[HSE06] CdTe2Zn [P3m1], vanadium incorporated on the Zn sublattice, 1 out of 9: calculated HOMO-LUMO gap = 1.118 eV, net spin magnetic moment per cell = 3 μB, largest local magnetic moment (spin contribution) = 2.638 μB
[r2SCAN] Al2As7GaIn4 [R3m], neutral V_In (site 3 of 4), supercell of 42 atoms (remark: doubtful: the moment doesn't fit the electron count, so bands are partly filled on this k-mesh): calculated HOMO-LUMO gap = 0.000 eV
[rVV10] Ga8Te3Se4S [Pm], neutral Te vacancy (site 1 of 3), 32-atom cell: calculated HOMO-LUMO gap = 0.140 eV
[GAM] As2Ga3InSb2 [Cm], Sn_As (next to 3 Ga and 1 In), 25% Sn substitution: calculated HOMO-LUMO gap = 0.000 eV
[HSEsol] beta-lithium iron phosphate: calculated HOMO-LUMO gap = 3.067 eV, largest local magnetic moment (spin contribution) = 3.571 μB [expt.: LiFePO4 (olivine, Pnma): ordered moment = 3.8 μB (for Fe, neutron diffraction)]
[LDA] Al2As7In5 [I-4m2], Zn_In (site 1 of 3), 1 out of 10: calculated HOMO-LUMO gap = 0.000 eV
[PBEsol] K2Se4SnZr [P2/m]: calculated HOMO-LUMO gap = 0.000 eV
[PBEsol] SnGe2Si13 [Cm], neutral Si vacancy (site 6 of 9), 32-atom cell (remark: doubtful: the cell, or its vacuum, may be too small for this result): calculated HOMO-LUMO gap = 0.191 eV
[HSE06] 413 MAX phase AlN3Ti4, Pb_Al, 25% Pb substitution: calculated HOMO-LUMO gap = 0.000 eV
[HSE06] In5AlAs4Sb2 [P1], neutral As vacancy (site 4 of 4), 24-atom cell: calculated HOMO-LUMO gap = 0.000 eV
[HSE06] Bi4Mg5Sr [P-3m1], K_Sr, 1 out of 4: calculated HOMO-LUMO gap = 0.000 eV
[r2SCAN] Mo2Se5TeV, Al_Mo (next to 4 Se and 2 Te) in a sheet, 1 out of 6 (remark: doubtful: the moment doesn't fit the electron count, so bands are partly filled on this k-mesh): calculated HOMO-LUMO gap = 0.000 eV
[WC] Sn5Ge3Si4 [P1], neutral Ge vacancy (next to 2 Si and 2 Sn), 24-atom cell: calculated HOMO-LUMO gap = 0.000 eV
[LDA] BC8 silicon, Bi_Si, 6.25% Bi substitution: calculated HOMO-LUMO gap = 0.000 eV
[HSE06] GdCu4In [F-43m]: calculated HOMO-LUMO gap = 0.000 eV
[HSEsol] ZnSnSb2 [I-42d], Ta substituting for Zn, 1 in 8: calculated HOMO-LUMO gap = 0.000 eV, largest local magnetic moment (spin contribution) = 0.643 μB